{"compound": "Ba3SrCu2O4Se2", "space_group": "I4mm", "method": "r2SCAN", "formation energy [eV/atom]": -2.03}
{"compound": "Ca₂SiF₈", "space_group": "C2/m", "method": "HSE06", "calculated smallest direct gap [eV]": 9.558}
{"compound": "Ta₂FeCoNi₄", "space_group": "Cmmm", "method": "PBEsol+DMFT", "calculated band gap [eV]": 0.00}
{"compound": "Pb₅C₄Ge", "space_group": "Cm", "method": "HSE06", "density of states within about 0.2 eV of the Fermi level [states/eV per atom]": 0.100}
{"compound": "VMo6", "space_group": "R-3m", "method": "r2SCAN", "resistivity from phonons at 300 K (in the basal plane) [μΩ cm]": 5.803, "resistivity from phonons at 300 K (along c) [μΩ cm]": 6.006, "electron-phonon coupling constant λ": 0.308, "electrons' mean free path at 300 K [nm]": 14.59}
{"compound": "Ga₃AlP₂As₂", "space_group": "Pmm2", "system": "at 1.5 GPa", "method": "r²SCAN+D3(BJ)", "lowest optical phonon at the zone centre (negative if imaginary) [cm⁻¹]": 73.49, "mean electronic relative permittivity": 9.417, "long-wavelength refractive index (mean over directions)": 3.069}
{"compound": "ScGaAl2N4", "space_group": "Cmmm", "system": "-1.5% uniaxial strain along [100]", "method": "PET-OMAD-S (machine-learned potential)", "energy relative to the unstrained cell [meV/atom]": 2.736, "uniaxial stress, positive in tension [GPa]": -6.433}
{"compound": "InAlSSe", "space_group": "Pm", "method": "rVV10", "remark": "without LO-TO splitting", "highest zone-center phonon [cm-1]": 422}